Simulation summary

Task: estimate the HSE06 on r²SCAN geometries result for an In atom (with a share of the trapped electrons; neighbours O at 2.12, 2.12, 2.23 and 2.23 Å; nearest metal In at 2.88 Å; 3.61 Å from the defect) at an O vacancy (charge 0; the missing O was bonded to 3 In; nearest metals In at 2.1 Å, In at 2.2 Å, In at 2.8 Å, In at 3.6 Å and In at 3.6 Å) in a-InGaZnO (In:Ga:Zn = 10:1:1) (remark: such values missed their lab check, which had only other elements; a learned potential made the glass; it may ionize in a larger cell; includes a lasting rearrangement of the glass).
Answer: ¹¹⁵In quadrupolar coupling constant C_Q 253 MHz and asymmetry parameter η of the electric field gradient tensor 0.57

Task: estimate the r²SCAN result for an In atom (bonded to 5 O at 2.04 to 2.24 Å) in a-In-Zn-O (cation ratio In:Zn = 5:1) (undefected host, quenched structure no. 4) (remark: such values missed their lab check, which had only other elements; a learned potential made the glass).
Answer: ¹¹⁵In quadrupolar coupling constant C_Q 94 MHz and asymmetry parameter η of the electric field gradient tensor 0.28